| Formula | Symmetry | Case | Functional | Remark | ⁶⁹Ga principal hyperfine coupling constant (smallest in magnitude) [MHz] | Intermediate-magnitude principal value of the ⁶⁹Ga hyperfine tensor [MHz] | ⁶⁹Ga principal hyperfine coupling constant (largest in magnitude) [MHz] |
|---|---|---|---|---|---|---|---|
| beta-Ga2O3 | C2/m | Fe on Ga's site, charge -1, spin 2, on the Ga site with 6 O at a mean 2.00 Å, about Cs symmetry, nucleus: Ga with 4 O at 1.80 to 1.88 Å, 3.28 Å from the atom with the most spin, mean of 2 alike | HSE06 | rough, as it's sensitive to the k-mesh; the isotropic part lacks core polarization | 1.47 | 1.99 | 3.11 |
| wurtzite GaN | P63mc | Mn on Ga's site next to interstitial F, charge -1, spin 2, about Cs symmetry, nucleus: Ga with 4 N at 1.94 to 1.96 Å, 3.2 Å from the atom with the most spin | HSE06 | the isotropic part lacks core polarization | 15.6 | 15.7 | 19.2 |
| zinc-blende GaP | F-43m | Cd on Ga's site next to a vacancy of P, charge +1, spin 1/2, about Cs symmetry, nucleus: Ga with 4 P at 2.36 to 2.39 Å, 3.7 Å from the atom with the most spin, mean of 2 alike | HSE06 | this charge is never the stable one; the isotropic part lacks core polarization | 22.2 | 22.7 | 27.7 |
| cubic gallium arsenide | - | Ga$_\text{As}$-N$_\text{As}$, charge -1, spin 1/2, about C1 symmetry, nucleus: Ga with 1 N at 2.07 Å, 1 Ga at 2.43 Å and 2 As at 2.56 to 2.59 Å, 2.43 Å from the atom with the most spin | HSE06 | the isotropic part lacks core polarization | 63.7 | 67.4 | 98.7 |
| bixbyite indium oxide | - | Ga$_\text{In}$-Mo$_\text{In}$, charge +1, spin 1, on the In site with 6 O at a mean 2.18 Å and the In site with 6 O at a mean 2.19 Å, about C1 symmetry, nucleus: Ga with 6 O at 2.00 to 2.24 Å, part of the defect, 3.35 Å from the atom with the most spin | HSE06 | the isotropic part lacks core polarization | 57.2 | 57.4 | 61.1 |
| InGaZnO4 | P2/m | Mn on Ga's site, Ga and Zn ordered in rows, charge -1, spin 5/2, about Cs symmetry, nucleus: Ga with 5 O at 1.84 to 2.22 Å, 3.33 Å from the atom with the most spin, mean of 2 alike | HSE06 | the isotropic part lacks core polarization | 8.03 | 8.62 | 9.85 |